Simulation summary

compound & case & functional & remark & result \\
\hline
H3PO4 attack on a Hf(OH)3-OHf(OH)3 cluster representing HfO2 with Hf–O bond rupture in aqueous medium & 1 M etchant, no further explicit water, pathway beginning with the metal binding the incoming group & r2SCAN-D4/SMD//B3LYP-D4 & this method missed its lab check; the metal has fewer neighbors than in many solids, so may react far more easily than its film; the metal may hold too few waters; ωB97M-V's barriers on metals are below measured ones; forms with a further bridge, which can be much lower, were left out & maximum Gibbs energy rise from the reactants or any on- or off-path minimum to a later transition state at 25 °C 62.8 kJ mol⁻¹; log₁₀(k_TST/s⁻¹) per bond (25 °C, [etchant] = 1 M) 1.8 \\
adsorbate-free β-Ga2O3(010) & surface Ga atom (bonded to 3 O, and to F of the adsorbate; 0.1 Å below the adsorbate-free surface's top heavy atom; Ga-O 1.76 to 1.87 Å, Ga-adsorbate F 1.97 Å) beside reacted HF (split into F (on Ga) and H (on O)), coverage 0.73 × 10¹⁴ cm⁻² & HSE06 ΔSCF on r2SCAN+rVV10 geometries & its lab check passed, but had no case like this; the surface is metastable, as it has a lower form; other products may be lower & Ga 2p3/2 CLS relative to the substrate component 0.27 eV \\